| Crystal | Symmetry | System | Functional | Result |
|---|---|---|---|---|
| Bi2O2Se | I4/mmm | - | hybrid DFT (HSE06) | computed widest gap near the Fermi level 1.138 eV; computed gap between filled and empty levels 1.138 eV |
| InGa4Te7 | Pmn21 | Cd substituting for Ga (site 2 of 2), 1 in 8 | r2SCAN+rVV10 | net spin moment of the cell 1 μB; largest spin moment on one atom 0.224 μB |